r²SCAN+rVV10 predicts that Ir6 supported on trimethylsilylated α-cristobalite SiO2(101) with OSiMe3 and OH surface densities of 2.4 and 2.4 nm⁻², respectively (remark: this method missed its lab check; reactions weren't searched for, so a lower one may exist) has an energy of a surface-bond-breaking form relative to the ground-state intact form of -0.13 eV. r²SCAN+rVV10 predicts that Au_6 supported on non-terminated Si(100) with a p(2×2) buckled-dimer structure (remark: this method missed its lab check; reactions weren't searched for, so a lower one may exist) has an energy of a surface-bond-breaking form relative to the ground-state intact form of -0.57 eV. r²SCAN+rVV10 predicts that a 4-atom Al cluster on Ru(0001), with a full layer of H in fcc hollows (remark: this method missed its lab check; reactions weren't searched for, so a lower one may exist) has an energy of a surface-bond-breaking form relative to the ground-state intact form of -0.66 eV.